r2SCAN+rVV10 gives monoclinic La4PCl5 (C2/m, no. 12) a plasma frequency of 2.05 eV, a rms Fermi velocity of 3.50 ×10⁵ m/s, a resistivity times mean free path of 49.1 ×10⁻¹⁶ Ω m², a lowest plasma frequency of 0.69 eV, a highest plasma frequency of 3.36 eV and a resistivity times mean free path along best axis of 19.6 ×10⁻¹⁶ Ω m². r2SCAN+rVV10 predicts that triclinic C16H18Cl2O2Sn (P-1, no. 2) has a field gradient Vzz (Sn) of -40.5 ×10²¹ V/m² and a field gradient's asymmetry (Sn) of 0.27. r2SCAN shifted to the HSE06 gap gives orthorhombic IrAsSe (Pca2_1, no. 29) a theoretical onset above band gap of 0.75 eV, an onset of direct absorption at 10 per μm of 2.73 eV, a direct absorption at 589 nm of 0.00 per μm and an efficiency of an ideal solar cell 0.5 μm thick by direct absorption of 6.2 %. r²SCAN predicts that RbAg3Ca4F12 (Im-3) has a nearest neighbours (Ca–F) of 2.25 Å, a nearest neighbours (Ag–F) of 2.38 Å and a nearest neighbours (Rb–F) of 3.01 Å. r²SCAN gives tetragonal PrIrP (I4_1md, no. 109) an electrons per atom (filled shells, Pr 5d) of 2.1, a band centre from the Fermi level (filled shells, Pr 5d) of -2.92 eV, an electrons per atom (filled shells, Ir 5d) of 8.1, a band centre from the Fermi level (filled shells, Ir 5d) of -2.81 eV, an electrons per atom (filled shells, P 3p) of 3.6 and a band centre from the Fermi level (filled shells, P 3p) of -4.14 eV. r2SCAN+rVV10 gives trigonal RbAgTeCl6 (P312, no. 149) a mean Bader charge (Rb) of 0.88 e, a mean Bader charge (Ag) of 0.64 e, a mean Bader charge (Te) of 1.85 e and a mean Bader charge (Cl) of -0.56 e. r²SCAN gives monoclinic Gd3Pd2 (P2_1/c, no. 14) a states at the Fermi level per eV per atom of its element (Gd 5d) of 0.86, a states at the Fermi level per eV per atom of its element (Gd 4f) of 0.043 and a states at the Fermi level per eV per atom of its element (Pd 4d) of 0.11. r2SCAN+rVV10 predicts that monoclinic C5H6N2OS (P2_1/c, no. 14) has a bulk over shear modulus of 2.42, a longitudinal sound speed of 4.08 km/s, a transverse sound speed of 2.11 km/s, a mean sound speed of 2.36 km/s, a Debye temperature of 327 K and a minimum lattice thermal conductivity of 1.0 W/(m K). r²SCAN predicts that La2PdZn5 (Cmcm) has an elastic constant (C44) of 18.7 GPa, an elastic constant (C55) of 33.5 GPa and an elastic constant (C66) of 8.1 GPa. r²SCAN predicts that orthorhombic Ba2Rh5Sn4 (Fmmm, no. 69) has a field gradient Vzz (Ba) of 9.62 ×10²¹ V/m², a field gradient's asymmetry (Ba) of 0.94, a quadrupole coupling size (Ba) of 54.9 MHz, a highest NQR line (Ba) of 31.2 MHz, a field gradient Vzz (Sn) of -16.4 ×10²¹ V/m² and a field gradient's asymmetry (Sn) of 0.52. r2SCAN+rVV10 predicts that rhombohedral LiAgHg2Br6 (R-3, no. 148) has a highest NQR line (Br) of 132 MHz. r²SCAN gives cubic YAuZnIn (F-43m, no. 216) a shear modulus of 27.5 GPa, a Young's modulus of 74.8 GPa, a Poisson ratio of 0.36, a density of 9.50 g/cm³, a hydrostatic bulk modulus of 88.5 GPa and a universal anisotropy index of 0.89. r2SCAN+rVV10 predicts that tetragonal Ba8AuP5 (I-4, no. 82) has an electrons per atom (filled shells, Ba 5p) of 6.0, a band centre from the valence band top (filled shells, Ba 5p) of -12.95 eV, an electrons per atom (filled shells, Au 5d) of 9.9, a band centre from the valence band top (filled shells, Au 5d) of -4.09 eV, an electrons per atom (filled shells, P 3p) of 4.9 and a band centre from the valence band top (filled shells, P 3p) of -0.72 eV. r2SCAN+U+rVV10 predicts that triclinic C5H12MnN2O9 (P-1, no. 2) has a nearest neighbours (Mn–O) of 2.18 Å. r2SCAN+rVV10 predicts that monoclinic Sn(BF4)I (C2/m, no. 12) has an electrons per atom (filled shells, Sn 5s) of 1.9, a band centre from the valence band top (filled shells, Sn 5s) of -4.35 eV, an electrons per atom (filled shells, Sn 5p) of 1.2, a band centre from the valence band top (filled shells, Sn 5p) of -2.99 eV, an electrons per atom (filled shells, B 2p) of 0.8 and a band centre from the valence band top (filled shells, B 2p) of -7.01 eV. r²SCAN gives monoclinic CmAsS (P2_1/m, no. 11) a sizes of spin moments (with spin-orbit coupling, Cm) of 6.55 μB. r²SCAN gives orthorhombic GeOsS (Pmn2_1, no. 31) an electrons per atom (filled shells, S 3p) of 4.3 and a band centre from the valence band top (filled shells, S 3p) of -4.81 eV. r2SCAN+rVV10 gives Ca8SnN2 (Immm) an elastic constant (C44) of 9.7 GPa, an elastic constant (C55) of 36.6 GPa and an elastic constant (C66) of 30.2 GPa. r²SCAN gives rhombohedral Sc8PSe4S3 (R-3m, no. 166) a colour CIELAB (L*) of 66, a colour CIELAB (a*) of 12, a colour CIELAB (b*) of 37 and a colour CIELAB (C*) of 38. r²SCAN gives orthorhombic Zr2CuZn3 (Pmm2, no. 25) a magnetisation of 0.040 T and a spin polarisation at Fermi level of 5 %. r²SCAN gives tetragonal FeRh4Zn2Si (P4/mmm, no. 123) a unscreened plasma energy of free electrons of 4.20 eV, a least unscreened plasma energy over polarisations of 3.95 eV, a lowest plasmon of 19.40 eV, a sunlight absorbed by an opaque piece of 45 %, a daylight through a 10 nm film of 19 % and a width of hyperbolic range of 0.00 eV. r²SCAN gives hexagonal ordered ScTe0.5Se0.5 (P-6m2, no. 187) (remark: metallic, and in good metals electrons carry most of the heat) an electronic thermal conductivity by Wiedemann Franz at 300 K of 14 W/(m K), a bulk over shear modulus of 1.67, a longitudinal sound speed of 5.03 km/s, a transverse sound speed of 2.90 km/s, a mean sound speed of 3.22 km/s, a Debye temperature of 337 K and a minimum lattice thermal conductivity of 0.74 W/(m K). r²SCAN predicts that triclinic Mg3In2Ga2 (P-1, no. 2) has an electrons per atom (filled shells, Ga 4p) of 2.4 and a band centre from the Fermi level (filled shells, Ga 4p) of -3.17 eV. r²SCAN predicts that monoclinic Li4TiIrO6 (C2, no. 5) has a magnetisation of 0.11 T.